Computed values

crystal; symmetry; functional; theoretical band-gap energy [eV]
SrZnBiH; P3m1; DFT-HSE06; 1.06